Computed values

clean (110)-oriented RuAl surface, Br atom (bonded to 2 Ru of the surface; one of 2 alike) of reacted Br2 (split into 2 × Br (on Ru)), surface coverage 1.00 nm⁻² by r²SCAN+rVV10 (remark: other products may be lower) → shortest bond length Br-Ru (to the surface) 2.54 Å, longest bond length Br-Ru (to the surface) 2.55 Å, height above the adsorbate-free surface's top heavy atom 2.1 Å
H/Ru(0001) (1 ML, fcc hollow), Br atom (bonded to 3 Ru of the surface) of reacted Br2 (split into 2 × Br (on Ru)), surface coverage 0.99 nm⁻² by r²SCAN+rVV10 (remark: other products may be lower) → shortest bond length Br-Ru (to the surface) 2.57 Å, longest bond length Br-Ru (to the surface) 2.59 Å, height above the adsorbate-free surface's top heavy atom 2.1 Å